Calculated properties

Within PBEsol, Pb incorporated on the Bi sublattice (PbBi) in Au4InBiSb2 in I4/mmm, tetragonal (1 in 4) is found to have a density of states within about 0.4 eV of the Fermi level of 0.443 states/eV per atom.